Formula, Symmetry, System, Functional, Result
Ta4O5, Cmmm, -, "the learned potential PET-MAD, at its own relaxed structure and not DFT's", "mean atomic volume of the MLFF-optimized structure 12.22 Å3/atom; formation energy from a machine learning potential at its own optimized geometries -2.354 eV atom⁻¹; ML-potential decomposition energy (negative if stable, all structures relaxed with the same potential) 60 meV/atom"
calcium yttrium cobalt carbide CaY₅Co₆C₆, P4̄m2, -, r2SCAN, net spin moment 0.00 μB per atom
LiV6OF23, Cm, -, r2SCAN+U+rVV10, crystal density 3.62 g/cc; ΔE vs. competing phases 48 meV/atom
LaRhAuZn, Pmma, -, r2SCAN+rVV10, bulk modulus K 99 GPa
beryllium tin sulfide Be₄SnS₄, Imm2, -, r2SCAN+rVV10, crystal density 3.24 g/cc; ΔE vs. competing phases 132 meV/atom; cohesive energy E_c 4.45 eV atom⁻¹; total DOS at the Fermi energy 0.07 per eV per atom
V3Mn4C5, P-3m1, (01-11) surface, r2SCAN, specific surface energy 1.95 J/m^2
Zn₂GaO₃(NO₃), Pbca, -, r2SCAN+rVV10, crystal density 4.41 g/cc; ΔE vs. competing phases 51 meV/atom; cohesive energy E_c 4.12 eV atom⁻¹
YCoGe2, Cmcm, "(111) surface, no spin", r2SCAN, specific surface energy 1.32 J/m^2
calcium copper nickel nitride Ca₂CuNiN₂, P4₂/mnm, "double counting: fixed, bands: pbesol, kelvin: 600", PBEsol+DMFT at 600 K with a fixed double counting, magnetic-ion PDOS normalized to the total DOS at the poorer DMFT gap edge (0 when the gap is absent or determined by a wide band) 44 %
Li₄Fe₄GeAs₃, P4mm, "double counting: fixed, bands: r2scan, kelvin: 600", "r2SCAN+DMFT at 600 K with a fixed double counting, paramagnetic", DMFT gap in the paramagnetic phase 0.0 eV; largest persistent on-site moment along one axis in the paramagnetic DMFT solution 1.30 μ_B; largest instantaneous local magnetic moment along one axis from DMFT 2.16 μ_B
strontium calcium gold arsenide SrCaAu₂As₂, Pnnm, -, r2SCAN+rVV10, formation enthalpy -1.01 eV atom⁻¹
magnesium zinc beryllium nitride MgZnBe₄N₄, P3̄m1, -, r2SCAN, calculated E_g 4.36 eV
scandium germanide Sc₆Ge, P2₁, NSP calculation, r2SCAN, mean atomic volume 23.2 Å3/atom
intermetallic ThCo₂, I4₁/amd, -, r2SCAN, G 27 GPa; E-modulus 75 GPa
NaTi₂Ge₂NOF₁₈, P1, -, GW (G0W0 from r2SCAN), calculated E_g 7.69 eV
cobalt gold telluride CoAuTe₄, P2/m, -, r2SCAN+rVV10, mean atomic volume 25.3 Å3/atom